Simulation summary

We ran GGA-PBE on the (110) facet of MgO (magnesium monoxide) (22.5 Å thick film) and found that its VBM depth below vacuum is 4.67 eV. When MgO (Fm-3m) is measured, the ionisation energy is 6.7 eV (MIES).
We ran PET-MAD-S 1.6 (machine-learned potential) on monoclinic Ba2BiSbS6 (space group C2/m) and found that its ΔH_f is -1.16 eV per atom.
When the (010) facet of orthorhombic Ge5Si (space group Imm2) (d_slab = 12.0 Å, hydrogen termination) is calculated with GGA-PBEsol, the VBM depth below vacuum is 4.36 eV.
We ran GGA-PBE on the (110) surface of Fe2CoCu (space group Pmmm) (8.3 Å film) and found that its average DOS within approximately ±0.2 eV of the Fermi level is 1.020 states/eV per atom, its spin polarisation near the Fermi level is -63.50 % and its maximum local spin moment is 2.727 Bohr magnetons.
When Sb at the Sn position (SbSn) in trigonal SnSi3C2Ge2 (space group P3m1) (1 of 4 replaced) is calculated with r2SCAN+SOC (remark: doubtful: it includes the strain energy of another functional's geometry), the energy of substitution is 1.45 eV.
When rhombohedral Na2TaNbO6 (space group R3) is calculated with GGA-PBE (remark: doubtful), the directional harmonic mean hole mass ⟨1/m_h*⟩⁻¹ is 4.243 m_e.
When neutral interstitial S (S(i)) in trigonal Zn6S4SeTe (space group P3m1) (36-atom host supercell, chemical potentials taken from the elemental phases) is calculated with PET-OMat-S+D3(BJ) (machine-learned potential), the formation energy is 1.38 eV.
We ran r²SCAN on the (010) facet of monoclinic TiIrSi2 (space group P21/m) (8.0 Å thick film) and found that its work function Φ is 4.86 eV.
When the (010) facet of orthorhombic ordered Ta0.5Nb0.5N (space group Pmm2) (7.3 Å thick film) is calculated with r²SCAN, the calculated energy band gap is 0.00 eV.
When the (101) facet of tetragonal Ca3Cu2O4Cl2 (space group I4/mmm) (7.6 Å thick film) is calculated with GGA-PBE, the average DOS within approximately ±0.2 eV of the Fermi level is 0.423 states/eV per atom.
We ran HSEsol on a free-standing 2D crystal of orthorhombic ScHO2 (space group Cmc21) (2 layers thick) and found that its electron affinity χ is 0.91 eV.
We ran DFT-LDA on a neutral Hf-site vacancy (VHf) (6-fold site) in trigonal HfWN2 (space group P3) (36-atom supercell) and found that its average DOS within approximately ±0.4 eV of the Fermi level is 0.232 states/eV per atom.